Q: What does DD-PBE0 on HSE06 geometries give for interstitial Mn in zinc-blende Si₀.₅Ge₀.₅ (an ordered alloy, charge 0, spin 3/2, about C3v symmetry, nucleus: Ge with 4 Si at 2.40 to 2.48 Å and 1 Mn at 2.77 Å, 2.77 Å from the atom with the most spin, mean of 3 alike) (remark: the ground state is unsure; the isotropic part lacks core polarization)?
A: The isotropic hyperfine coupling A_iso of the ⁷³Ge nucleus is -2.63 MHz and the ⁷³Ge dipolar hyperfine constant T (A∥ = a_iso + 2T) is -0.71 MHz.

Q: What does r²SCAN+rVV10 give for the etch step CCl4(g) → CCl3 (on 2 Ti) + Cl (on 1 Ti), where the CCl3 is held only through its Cl, with no bond from its C to the surface (CCl4 breaking its C-Cl bond) on bare tetragonal SrTiO3(001), TiO2-ended (1.21 nm² cell) (remark: the saddle may be that of another motion)?
A: The QTAIM charge of the reacting Ti atom in the transition state is 2.30 e, the QTAIM charge of the reacting O atom in the transition state is -1.20 e, the QTAIM charge of the reacting C atom in the transition state is 0.44 e and the QTAIM charge of the reacting Cl atom in the transition state is -0.63 e.

Q: What does ωB97X-D3(BJ) give for the product complex of the gas-phase ligand exchange Ru(acac)2(CO)2 + AlCl3 → Ru(acac)Cl(CO)2 + Al(acac)Cl2 (singlet; acac: acetylacetonate)?
A: The Al–O separation for the bond created by the reaction is 1.84 Å and the Al-O MBO (bond formed on reaction) is 1.48.

Task: estimate the r²SCAN on r²SCAN+rVV10 geometries result for 2H-MoS₂ (P63/mmc) doped on the Mo site to Ti/(Ti + Mo) = 12.5% (2.3×10²¹ cm⁻³) (bulk layered crystal, periodic array of neutral dopants, at the undoped r2SCAN+rVV10 lattice, no spin-orbit coupling) (remark: not checked against measurements).
Answer: εv − εF for the undoped host with a jellium background at matched hole concentration 0.872 eV

Q: What does RPBE give for interstitial S in Co [Fm-3m] (ferromagnetic, under 1 bar of S2, if no compound forms) (remark: not checked against measurements)?
A: The base-10 logarithm of the solid solubility of sulfur at 100 °C in atoms per matrix atom is -24.6, the base-10 logarithm of the solid solubility of sulfur at 400 °C in atoms per matrix atom is -16.0 and the base-10 logarithm of the solid solubility of sulfur at 800 °C in atoms per matrix atom is -11.9.

Q: What does transition-state theory on HSE06-D3(BJ)//r²SCAN+rVV10 give for the reaction O-H* + B(OiPr)3 → O-B(OiPr)2* + iPrOH (first ligand exchange) on hydroxylated α-Al₂O₃ (0001) with a bridging OH density of 15.3 nm⁻² (1.37 nm² cell) (remark: r2SCAN+rVV10 missed its lab check on barriers; a higher saddle may lie on the way; a lower path may exist)?
A: The log10 surface reaction rate constant (s⁻¹, from the adsorbed state, 100 °C) is -4.5, the log10 surface reaction rate constant (s⁻¹, from the adsorbed state, 200 °C) is -0.8, the log10 surface reaction rate constant (s⁻¹, from the adsorbed state, 300 °C) is 1.6 and the log10 surface reaction rate constant (s⁻¹, from the adsorbed state, 400 °C) is 3.3.

Q: What does HSE06 give for interstitial Cl near the a-Al₂O₃/a-InGaZnO₄ interface (0.9 Å into the amorphous InGaZnO4 from interface 1, bonded to 1 Ga + 1 Zn at charge +1, bonded to 1 Ga + 1 Zn at charge -1) (remark: one site in one model; shallow levels aren't counted; includes a wider rearrangement of the stack; the defect moves or rebonds away from this site)?
A: The stable charge state q at EF = EV (amorphous InGaZnO₄) is 1 e and the most stable charge state when EF lies at the CBM of a-InGaZnO₄ is -1 e.

Task: estimate the r²SCAN-D4/SMD//B3LYP-D4 result for the oxidation of the Si-Si bond of SiHF-Si by H₂O₂ with F⁻ in water, on an edge of a ten-atom silicon cage capped with H as on a (100) face (cluster model) (3 further explicit waters, etchant at 1 mol/L, its parts already together, multistep oxidation) (remark: this method missed its lab check).
Answer: free energy of the pre-reaction complex with respect to the isolated reactants at 25 °C 18.4 kJ/mol, Gibbs free energy at 25 °C of adduct intermediate Int1 referenced to the infinitely separated reactants 19.4 kJ/mol, ΔG(separated reactants → TS2) at 25 °C with 2 H transfers in TS2 22.5 kJ/mol, free energy of intermediate 2 (an adduct) with respect to the isolated reactants at 25 °C 19.4 kJ/mol, Gibbs energy of the third transition state relative to the separated reactants (2 Si-O bonds form, Si-Si breaks and O-O breaks, 25 °C) 26.2 kJ/mol and relative Gibbs energy of the post-reaction complex (25 °C, separated reactants as zero) -489.8 kJ/mol

Q: What does DLPNO-CCSD(T)/CBS//B3LYP-D4 plus ωB97M-V/SMD solvation give for the solution-phase reaction Br₂ + GeH₂(GeH₃)₂ → GeH₃Br + GeH₂Br(GeH₃) (solvent: water) (undissociated molecules at 1 mol/L in pure water, no explicit solvent) (remark: checked against only a few measurements)?
A: The ΔG of reaction (25 °C) is -232.7 kJ/mol.

Q: What does binary-encounter-Bethe (BEB) theory on G0W0 levels//ωB97X-D3(BJ) give for gaseous LaF (name: lanthanum monofluoride) (remark: not checked against measurements; spin-contaminated)?
A: The maximum total electron ionization cross section σ_max is 8.76 Å² and the electron energy at the peak of the ionisation cross section is 51 eV.

Task: estimate the binary-encounter-Bethe (BEB) theory on Hartree-Fock orbitals with an ωB97M-V threshold result for gaseous Cu(hfac)2 (name: bis(hexafluoroacetylacetonato)copper) (remark: not checked against measurements).
Answer: maximum total electron ionization cross section σ_max 31.2 Å² and electron energy at the peak of the ionisation cross section 117 eV

Q: What does transition-state theory on rev-vdW-DF2 give for a single Na adatom on bare θ-TaN(0001), ending in Ta (remark: the same calculation in r2SCAN+rVV10 missed its lab check on barriers; only a scale, as the barrier is under 3 kT)?
A: The hopping rate per path in the easiest direction at 25 °C is 6.7e+11 s⁻¹, the hopping rate per path in the easiest direction at 100 °C is 8.2e+11 s⁻¹, the hopping rate per path in the easiest direction at 250 °C is 1e+12 s⁻¹ and the hopping rate per path in the easiest direction at 400 °C is 1.2e+12 s⁻¹.